Simulation summary

* initially bare Mo(110), then modified (added Br: 7.2 per nm²), recoil ejection of Br from the surface, kick along the outward normal to the Br atom, which has 3 Br-Mo bonds to the surface and is outermost, 0.84 nm² cell at 0 K: r²SCAN molecular dynamics (remark: this method missed its lab check on differences between elements' cohesive energies; the fragment may still share charge with the slab where its flight was stopped) threshold recoil energy 3.98 eV, threshold recoil energy as a multiple of the removal energy without relaxation 1.07